{"compound": "polar orthorhombic (Pca21) Hf0.5Zr0.5O2 with Sr on 6.25% of the cation sites and compensating vacancies on 3.12% of the O sites", "system": "(001) film at +2% biaxial strain, one quasi-random Hf15Zr15Sr2O62 cell, uniform polarization reversal with oxygen crossing the cation planes, through Pbcm", "method": "HSE06 on r2SCAN+rVV10 geometries", "remark": "not checked against measurements", "energy barrier for polarization reversal [meV per formula unit]": 164.5}
{"compound": "Ba- and Nb-codoped o-HfO2 (Pca2₁), Ba at 3.12% and Nb at 6.25% of the cation sublattice", "system": "stress-free, single Hf29Nb2BaO64 special quasirandom structure, collective polarization reversal through the Pbcm intermediate with oxygen crossing the cation planes", "method": "DFT (LDA)", "remark": "not checked against measurements", "energy barrier for polarization reversal [meV per formula unit]": 139.8, "energy difference between the reversed and initial states at fixed dopant positions [meV per formula unit]": -0.5, "switched charge density along c divided by two (P_s) [μC cm⁻²]": 66.5}
{"compound": "wurtzite AlN with Y on 8.33% of the cation sites", "system": "(0001) film at 0% biaxial strain, one quasi-random Al44Y4N48 cell, uniform polarization reversal through the layered hexagonal structure", "method": "DFT (LDA)", "remark": "not checked against measurements", "energy barrier for polarization reversal [meV per formula unit]": 374.9, "energy difference between the reversed and initial states at fixed dopant positions [meV per formula unit]": 0.5}
{"compound": "polar Pca2₁ ZrO2 containing La on 6.25% of cation sites together with compensating O-site vacancies on 1.56% of O sites", "system": "(001) thin film, in-plane biaxial strain 0%, one Zr30La2O63 quasirandom supercell, homogeneous ferroelectric switching along the Pbcm path in which O²⁻ penetrates the cation planes", "method": "r2SCAN+rVV10", "remark": "not checked against measurements", "energy barrier for polarization reversal [meV per formula unit]": 126.3, "energy difference between the reversed and initial states at fixed dopant positions [meV per formula unit]": 5.1, "switched charge density along c divided by two (P_s) [μC cm⁻²]": 65.5}
{"compound": "manganese-doped wurtzite ZnO (16.7% of cation sites)", "system": "zero stress, single Zn40Mn8O48 SQS, lowest-energy unconstrained switching path found, 48 f.u. reversed", "method": "r2SCAN+rVV10", "remark": "not checked against measurements; a structure has almost no gap, so the k-mesh may be too coarse; an electronic state is unsure", "energy barrier for polarization reversal [meV per formula unit]": 63.7}
{"compound": "polar Pca2₁ phase of HfO2 with 12.5 cat.% Ce", "system": "ε = 0% (biaxial), (001) film, Hf28Ce4O64 SQS supercell, uniform P reversal, spacer and polar layers trading places", "method": "DFT (LDA)", "remark": "not checked against measurements", "energy barrier for polarization reversal [meV per formula unit]": 52.1, "energy difference between the reversed and initial states at fixed dopant positions [meV per formula unit]": 6.3, "switched charge density along c divided by two (P_s) [μC cm⁻²]": 50.5}
{"compound": "wurtzite-type AlN with calcium substituted on 8.33% and hafnium on 8.33% of the cation sites", "system": "ε = -2% (biaxial), (0001) film, Al40Ca4Hf4N48 SQS supercell, collective wurtzite-to-wurtzite inversion via the layered-hexagonal geometry", "method": "r2SCAN+rVV10", "remark": "not checked against measurements", "energy barrier for polarization reversal [meV per formula unit]": 513.6, "energy difference between the reversed and initial states at fixed dopant positions [meV per formula unit]": 18.5, "switched charge density along c divided by two (P_s) [μC cm⁻²]": 133.4}
{"compound": "wurtzite-type AlN with calcium substituted on 16.7% and tin on 16.7% of the cation sites", "system": "zero stress, single Al32Ca8Sn8N48 SQS, lowest-energy unconstrained switching path found, 48 f.u. reversed", "method": "HSE06 on r2SCAN+rVV10 geometries", "remark": "not checked against measurements", "energy barrier for polarization reversal [meV per formula unit]": 59.8}
{"compound": "chromium-doped wurtzite GaN (25% of cation sites)", "system": "0 GPa, one Ga36Cr12N48 quasirandom supercell, spatially uniform +P to −P switching through P6_3/mmc", "method": "HSE06 on r2SCAN+rVV10 geometries", "remark": "not checked against measurements; a structure has almost no gap, so the k-mesh may be too coarse; an electronic state is unsure", "energy barrier for polarization reversal [meV per formula unit]": 246.0}
{"compound": "wurtzite Zn0.67Mg0.33O with S on 8.33% of the anion sites", "system": "stress-free, one quasi-random Zn32Mg16O44S4 cell, uniform polarization reversal through the layered hexagonal structure", "method": "HSE06 on r2SCAN+rVV10 geometries", "remark": "not checked against measurements", "energy barrier for polarization reversal [meV per formula unit]": 115.8}
{"compound": "Ca- and W-codoped o-Hf0.5Zr0.5O2 (Pca2₁), Ca at 3.12% and W at 3.12% of the cation sublattice", "system": "stress-free, single Hf15Zr15CaWO64 special quasirandom structure, collective polarization reversal through the Pbcm intermediate with oxygen crossing the cation planes", "method": "DFT (r2SCAN)", "remark": "not checked against measurements", "energy barrier for polarization reversal [meV per formula unit]": 158.7, "energy difference between the reversed and initial states at fixed dopant positions [meV per formula unit]": 1.6, "switched charge density along c divided by two (P_s) [μC cm⁻²]": 69.6}
{"compound": "polar orthorhombic (Pca21) ZrO2 with Ba on 6.25% of the cation sites and compensating vacancies on 3.12% of the O sites", "system": "(111) film at 0% biaxial strain, one quasi-random Zr30Ba2O62 cell, lowest unconstrained path found for polarization reversal in 32 formula units", "method": "HSE06 on r2SCAN+rVV10 geometries", "remark": "not checked against measurements", "energy barrier for polarization reversal [meV per formula unit]": 32.6}
{"compound": "wurtzite-type GaN with beryllium substituted on 16.7% and germanium on 16.7% of the cation sites", "system": "zero stress, single Ga32Be8Ge8N48 SQS, lowest-energy unconstrained switching path found, 48 f.u. reversed", "method": "DFT (LDA)", "remark": "not checked against measurements", "energy barrier for polarization reversal [meV per formula unit]": 104.8}
{"compound": "Mg- and W-codoped o-HfO2 (Pca2₁), Mg at 3.12% and W at 3.12% of the cation sublattice", "system": "σ = 0, one Hf30MgWO64 SQS supercell, coherent polarization reversal with polar/spacer layer exchange", "method": "DFT (r2SCAN)", "remark": "not checked against measurements", "energy barrier for polarization reversal [meV per formula unit]": 43.0, "energy difference between the reversed and initial states at fixed dopant positions [meV per formula unit]": -1.3, "switched charge density along c divided by two (P_s) [μC cm⁻²]": 51.0}
{"compound": "wurtzite-type GaN with lithium substituted on 12.5% and phosphorus on 12.5% of the cation sites", "system": "zero stress, single Ga36Li6P6N48 SQS, lowest-energy unconstrained switching path found, 48 f.u. reversed", "method": "r2SCAN+rVV10", "remark": "not checked against measurements", "energy barrier for polarization reversal [meV per formula unit]": 85.8}
{"compound": "polar Pca2₁ HfO2 containing Be on 3.12% of cation sites together with compensating O-site vacancies on 1.56% of O sites", "system": "(001) thin film, in-plane biaxial strain -2%, one Hf31BeO63 quasirandom supercell, homogeneous ferroelectric switching along the Pbcm path in which O²⁻ penetrates the cation planes", "method": "r2SCAN+rVV10", "remark": "not checked against measurements", "energy barrier for polarization reversal [meV per formula unit]": 148.5, "energy difference between the reversed and initial states at fixed dopant positions [meV per formula unit]": 11.3, "switched charge density along c divided by two (P_s) [μC cm⁻²]": 69.9}
{"compound": "La- and Nb-codoped o-HfO2 (Pca2₁), La at 6.25% and Nb at 6.25% of the cation sublattice", "system": "(001) thin film, in-plane biaxial strain -2%, one Hf28La2Nb2O64 quasirandom supercell, homogeneous ferroelectric switching along the Pbcm path in which O²⁻ penetrates the cation planes", "method": "DFT (r2SCAN)", "remark": "not checked against measurements", "energy barrier for polarization reversal [meV per formula unit]": 140.1, "energy difference between the reversed and initial states at fixed dopant positions [meV per formula unit]": 1.9, "switched charge density along c divided by two (P_s) [μC cm⁻²]": 68.3}
{"compound": "Pca21 ZrO2 with Se replacing 6.25% of the anions", "system": "Zr32O60Se4 simulation cell under stress-free conditions, homogeneous 180° switching through the Pbcm structure with oxygen crossing the metal-atom planes", "method": "DFT (r2SCAN)", "remark": "not checked against measurements", "energy barrier for polarization reversal [meV per formula unit]": 71.5, "energy difference between the reversed and initial states at fixed dopant positions [meV per formula unit]": -0.3, "switched charge density along c divided by two (P_s) [μC cm⁻²]": 57.4}
{"compound": "HfO2 (polar orthorhombic, Pca2_1) with Sr on 3.12% of cation sites and O-site vacancies of which 1.56% of O sites are compensating and 1.56% uncompensated", "system": "stress-free, single Hf31SrO62 special quasirandom structure, collective polarization reversal through the nonpolar tetragonal intermediate", "method": "DFT (PBEsol)", "remark": "not checked against measurements; the tetragonal structure is distorted", "energy barrier for polarization reversal [meV per formula unit]": 68.8, "energy difference between the reversed and initial states at fixed dopant positions [meV per formula unit]": 34.3, "switched charge density along c divided by two (P_s) [μC cm⁻²]": 49.7}
{"compound": "polar Pca2₁ phase of ZrO2 with 6.25 cat.% Sn", "system": "(001) thin film, in-plane biaxial strain 0%, one Zr30Sn2O64 quasirandom supercell, homogeneous ferroelectric switching along the Pbcm path in which O²⁻ penetrates the cation planes", "method": "DFT (PBEsol)", "remark": "not checked against measurements", "energy barrier for polarization reversal [meV per formula unit]": 136.9, "energy difference between the reversed and initial states at fixed dopant positions [meV per formula unit]": 0.2, "switched charge density along c divided by two (P_s) [μC cm⁻²]": 68.3}
{"compound": "wurtzite-type AlN with calcium substituted on 4.17% and germanium on 4.17% of the cation sites", "system": "zero stress, single Al44Ca2Ge2N48 SQS, lowest-energy unconstrained switching path found, 48 f.u. reversed", "method": "HSE06 on r2SCAN+rVV10 geometries", "remark": "not checked against measurements", "energy barrier for polarization reversal [meV per formula unit]": 84.8}
{"compound": "wurtzite-type AlN with beryllium substituted on 25% and hafnium on 25% of the cation sites", "system": "0 GPa, one Al24Be12Hf12N48 quasirandom supercell, spatially uniform +P to −P switching through P6_3/mmc", "method": "r2SCAN+rVV10", "remark": "not checked against measurements", "energy barrier for polarization reversal [meV per formula unit]": 142.5, "energy difference between the reversed and initial states at fixed dopant positions [meV per formula unit]": 10.9, "switched charge density along c divided by two (P_s) [μC cm⁻²]": 105.5}
{"compound": "wurtzite AlN alloyed with Ca at 2.08% of the metal sites and O at 2.08% of the non-metal sites", "system": "zero stress, single Al47CaN47O SQS, lowest-energy unconstrained switching path found, 48 f.u. reversed", "method": "DFT (r2SCAN)", "remark": "not checked against measurements", "energy barrier for polarization reversal [meV per formula unit]": 82.8}
{"compound": "polar orthorhombic (Pca21) Hf0.5Zr0.5O2 with Ta on 12.5% of the cation sites and N on 6.25% of the anion sites", "system": "stress-free, one quasi-random Hf14Zr14Ta4O60N4 cell, lowest unconstrained path found for polarization reversal in 32 formula units", "method": "HSE06 on r2SCAN+rVV10 geometries", "remark": "not checked against measurements", "energy barrier for polarization reversal [meV per formula unit]": 64.1}
{"compound": "ZrO2, polar orthorhombic phase (Pca21)", "system": "(101) layer, -2% biaxial strain, lowest polarization-inversion path found with no constraint on the path, 32 formula units", "method": "HSE06 on r2SCAN+rVV10 geometries", "remark": "not checked against measurements", "energy barrier for polarization reversal [meV per formula unit]": 54.2}
{"compound": "wurtzite-type AlN with magnesium substituted on 16.7% and titanium on 16.7% of the cation sites", "system": "ε = 0% (biaxial), (0001) film, Al32Mg8Ti8N48 SQS supercell, collective wurtzite-to-wurtzite inversion via the layered-hexagonal geometry", "method": "r2SCAN+rVV10", "remark": "not checked against measurements", "energy barrier for polarization reversal [meV per formula unit]": 253.0, "energy difference between the reversed and initial states at fixed dopant positions [meV per formula unit]": -1.3, "switched charge density along c divided by two (P_s) [μC cm⁻²]": 124.4}
{"compound": "wurtzite AlN with Zn on 8.33% of the cation sites and Zr on 8.33% of the cation sites", "system": "(0001) film at 0% biaxial strain, one quasi-random Al40Zn4Zr4N48 cell, lowest unconstrained path found for polarization reversal in 48 formula units", "method": "DFT (PBEsol)", "remark": "not checked against measurements", "energy barrier for polarization reversal [meV per formula unit]": 85.7}
{"compound": "polar o-phase (Pca21) ZrO2 containing uncompensated O vacancies at a site concentration of 1.56%", "system": "(111) film, 0% biaxial strain, Zr32O63 supercell, uniform switching with O crossing the cation planes via Pbcm", "method": "DFT (r2SCAN)", "remark": "not checked against measurements", "energy barrier for polarization reversal [meV per formula unit]": 138.4, "energy difference between the reversed and initial states at fixed dopant positions [meV per formula unit]": 0.0, "switched charge density along c divided by two (P_s) [μC cm⁻²]": 67.1}
{"compound": "polar Pca2₁ ZrO2 containing Sr on 6.25% of cation sites together with compensating O-site vacancies on 3.12% of O sites", "system": "(111) thin film, in-plane biaxial strain 0%, one Zr30Sr2O62 quasirandom supercell, homogeneous ferroelectric switching along the Pbcm path in which O²⁻ penetrates the cation planes", "method": "DFT (LDA)", "remark": "not checked against measurements", "energy barrier for polarization reversal [meV per formula unit]": 123.2, "energy difference between the reversed and initial states at fixed dopant positions [meV per formula unit]": 0.0, "switched charge density along c divided by two (P_s) [μC cm⁻²]": 62.7}
{"compound": "polar orthorhombic (Pca21) HfO2 with Gd on 12.5% of the cation sites and F on 6.25% of the anion sites", "system": "σ = 0, one Hf28Gd4O60F4 SQS supercell, coherent polarization reversal with polar/spacer layer exchange", "method": "r2SCAN+rVV10", "remark": "not checked against measurements; another path to the same state is lower", "energy barrier for polarization reversal [meV per formula unit]": 114.1}
{"compound": "Y- and Ta-codoped o-HfO2 (Pca2₁), Y at 6.25% and Ta at 6.25% of the cation sublattice", "system": "ε = 0% (biaxial), (001) film, Hf28Y2Ta2O64 SQS supercell, uniform P reversal, spacer and polar layers trading places", "method": "DFT (LDA)", "remark": "not checked against measurements", "energy barrier for polarization reversal [meV per formula unit]": 66.6, "energy difference between the reversed and initial states at fixed dopant positions [meV per formula unit]": -1.7, "switched charge density along c divided by two (P_s) [μC cm⁻²]": 56.3}
{"compound": "wurtzite-type GaN with beryllium substituted on 25% and germanium on 25% of the cation sites", "system": "zero stress, single Ga24Be12Ge12N48 SQS, lowest-energy unconstrained switching path found, 48 f.u. reversed", "method": "DFT (r2SCAN)", "remark": "not checked against measurements", "energy barrier for polarization reversal [meV per formula unit]": 96.5}